Na3UO4 in I4/mmm by TPSSh => calculated bandgap 2.32 eV
RbLiCdSeS in C2221 by r²SCAN => average distance from Se to its 4 nearest neighbors 2.666 angstrom